Formula & Space group & Case & Method & Remark & Result \\
\hline
wurtzite AlN & P63mc & Zr on Al's site next to interstitial H, charge +1, spin 1/2, about Cs symmetry, nucleus: Al with 4 N at 1.88 to 1.90 Å, 3.92 Å from the atom with the most spin, mean of 2 alike & PBEsol on HSE06 geometries & this charge is never the stable one; the isotropic part lacks core polarization & isotropic ²⁷Al hyperfine coupling a 27.4 MHz; axial ²⁷Al hyperfine coupling b (A∥ = a + 2b) 3.18 MHz \\
amorphous mixed oxide of indium, gallium and zinc in the atomic proportions 1:4:1 & - & In atom (bonded to 6 O; 2.52 Å from the defect) at interstitial H (charge -1; as a hydroxyl; nearest metals Zn at 2.3 Å, Ga at 2.3 Å, In at 2.5 Å, Ga at 2.8 Å and Ga at 3.0 Å) & LAK on r2SCAN geometries & such values missed their lab check, which had only other elements; a learned potential made the glass; metals trap two of the electrons, and in HSE06 such forms are almost never as stable as charge +1 & quadrupole coupling C_Q of ¹¹⁵In 187 MHz \\
clean wurtzite ZnO(10-10) slab & - & ordered monolayer of the phosphonic acid C10H6F17O3P (R-PO(OH)2 → RPO3H* + H*, R = 1H,1H,2H,2H-perfluorodecyl, H* on a surface anion), 2.98 molecules/nm², 1 per cell & optB88-vdW on rev-vdW-DF2 geometries & not checked against measurements & reaction energy per molecule (from the uncoated surface and the gas, negative if favourable) -4.53 eV \\
CHOH(ads) → COH(ads) + H(ads) on Al-terminated D023-ZrAl$_3$(110) & - & - & harmonic transition-state theory on rev-vdW-DF2 & this method missed its lab check on barriers & log10 of the forward rate constant in s⁻¹ (200 °C) 2.7; log10 of the forward rate constant in s⁻¹ (300 °C) 4.4; log10 of the forward rate constant in s⁻¹ (400 °C) 5.7; log10 of the backward rate constant in s⁻¹ (300 °C, per site at unit coverages) 8.0 \\
AB-type thermal ALD process for Ir on Ir(100) (A = [Ir(cod)(EtCp)], B = H$_2$O) & - & doses: 10 Pa for 2 s then 100 Pa for 10 s, with 5 s purges, cod: 1,5-cyclooctadiene & a mean-field microkinetic model on rev-vdW-DF2 (worse than guessing on published processes) & this model missed its lab check; the model has no sink for the precursor's carbon, so any that stays limits growth; no sign that the precursor is stable; rests on which adsorbates are assumed to crowd each other; the precursor may go on decomposing, so the real window may end far lower; the film may be impure & highest temperature of the ALD window (scanned from 50 to 400 °C) 400 °C \\
ZrO$_2$(-111) (monoclinic, clean surface) & - & ordered monolayer of the carboxylic acid C7HF5O2 (R-COOH → RCOO* + H*, R = pentafluorophenyl, H* on a surface anion), 3.38 molecules/nm², 3 per cell & rev-vdW-DF2 & - & mean number of bonds to the surface 2 per molecule; mean bond length from the molecule's O to the surface's Zr 2.26 Å \\
hydroxylated α-cristobalite SiO$_2$(101) (single silanols, 4.9 OH/nm²) & - & band of the Mo-Cl stretch of Cl bonded to Mo (one mode per cell) at the reacting site after the step O-MoCl4* + H2O → O-MoCl3(OH)* + HCl (earlier: MoCl5 binds at O-H and loses Cl as HCl), computational cell 1.6 nm² in area & r2SCAN+rVV10 & the product may have lower forms; less sure, as it couples to atoms that were held & share of the named motion in the band 73 % \\
Cl-adsorbed Rh(111) (θ = 5.4 Cl/nm², initially adsorbate-free surface) & - & removal of one surface atom as RhCl3(g), periodic surface cell, 0.75 nm² in area & RPBE//r2SCAN+rVV10 & not checked against measurements; an upper bound; r2SCAN+rVV10's magnetism here may be an artefact & removal energy (at the easiest site found, with any ligands taken from the surface) 5.15 eV \\